When Ta2VFe (P4/mmm) is calculated with DFT-LDA (remark: doubtful: it includes the strain energy of another functional's geometry), the formation energy is -0.16 eV per atom.

When La3Ta2N6 (I4/mmm) is calculated with optB88-vdW (remark: doubtful: it includes the strain energy of another functional's geometry), the formation energy is -1.72 eV per atom.

We ran r2SCAN+D3(BJ) on SrMgZn2F8 (Cmmm) and found that its formation energy is -3.25 eV per atom.

When VPt5Ni6 (Immm) is calculated with DFT (r2SCAN), the formation energy is -0.17 eV per atom.

We ran MACE-MPA-0 (machine-learned potential) on Co3PdNi6 (P2_1/m) and found that its formation energy is 0.01 eV per atom.

When RuRhZnSn (F-43m) is calculated with r2SCAN+rVV10, the formation energy is -0.36 eV per atom.

We ran r2SCAN+rVV10 on a free-standing 2D crystal of ordered MoSe0.5Te1.5 (P2/m) (1L) and found that its formation energy is -0.33 eV per atom.

We ran rMS-RPBEl on HfZr2 (P6/mmm) (remark: doubtful: it includes the strain energy of another functional's geometry) and found that its formation energy is -0.02 eV per atom.

We ran DFT (PBEsol) on Ba2Zr3O8 (C2/m) and found that its formation energy is -3.34 eV per atom.

When Ga4Al3InAs6Sb2 (Cm) is calculated with PET-MAD-S 1.6 (machine-learned potential), the formation energy is -0.40 eV per atom.

We ran DFT (PBEsol) on ordered Pt3Si0.75Ge0.25 (Cm) and found that its formation energy is -0.50 eV per atom.

When tungsten diboride (R-3m) is calculated with hybrid DFT (HSE06) (remark: doubtful: it includes the strain energy of another functional's geometry), the formation energy is -0.35 eV per atom.

We ran HSE06+D3(BJ) on Zr2I2BrCl (P1) and found that its formation energy is -1.54 eV per atom.

We ran r2SCAN+SOC on Ag8Cu (R-3) (remark: doubtful: it includes the strain energy of another functional's geometry) and found that its formation energy is 0.04 eV per atom.

We ran DFT (PBEsol) on KPbIrH6 (P3m1) and found that its formation energy is -0.18 eV per atom.

We ran PET-OMat-S (machine-learned potential) on Sc4Pt3Ga (R-3m) and found that its formation energy is -1.07 eV per atom.

We ran BEEF-vdW on ZnBi2F12 (P-1) (remark: doubtful: it includes the strain energy of another functional's geometry) and found that its formation energy is -1.99 eV per atom.

When Nb2Mo8CuPtAl4 (Cm) is calculated with PET-OMAD-S (machine-learned potential), the formation energy is -0.14 eV per atom.

We ran DFT (r2SCAN) on TlAuI6 (C2/m) and found that its formation energy is -0.39 eV per atom.

When PtNi2Sn4 (R-3m) is calculated with r2SCAN+rVV10 (remark: doubtful: it includes the strain energy of another functional's geometry), the formation energy is -0.33 eV per atom.

When MnCo2Bi3S6 (C2/m) is calculated with DFT (r2SCAN) (remark: doubtful), the formation energy is -0.48 eV per atom.

When In4Ga3N7 (I-4m2) is calculated with AM05 (remark: doubtful: it includes the strain energy of another functional's geometry), the formation energy is -0.15 eV per atom.

We ran hybrid DFT (HSE06) on Cd3Zn2S2Te3 (Imm2) and found that its formation energy is -0.66 eV per atom.

When Na2NiPbO4 (P2/m) is calculated with optB86b-vdW (remark: doubtful: it includes the strain energy of another functional's geometry), the formation energy is -1.31 eV per atom.

We ran DFT (PBEsol) on WMo2AlN4 (P3m1) and found that its formation energy is -0.50 eV per atom.

We ran DFT (PBEsol) on TaNbSnO6 (C2) and found that its formation energy is -2.51 eV per atom.

We ran TM on Sn2BiSbTe5 (Cm) (remark: doubtful: it includes the strain energy of another functional's geometry) and found that its formation energy is -0.19 eV per atom.

When MgVGe (P4/nmm) is calculated with hybrid DFT (HSE06) (remark: doubtful: it includes the strain energy of another functional's geometry), the formation energy is -0.31 eV per atom.

We ran rMS-RPBEl on a free-standing 2D crystal of TiSTe (P2/m) (1L) (remark: doubtful: it includes the strain energy of another functional's geometry) and found that its formation energy is -1.01 eV per atom.

When In2SbTe (P4/mmm) is calculated with DFT (PBEsol), the formation energy is -0.16 eV per atom.

When CaLa2Te3 (P-3m1) is calculated with DFT (r2SCAN), the formation energy is -1.85 eV per atom.

We ran DFT (r2SCAN) on Hg3Zn2SeTe4 (Imm2) and found that its formation energy is -0.35 eV per atom.